formula, symmetry, functional, computed E_g [eV]
Mg9Ni7Sn8, "F-43m, #216", r2SCAN, 0.00
Cs3Ca2F7, I4/mmm, HSE06, 5.87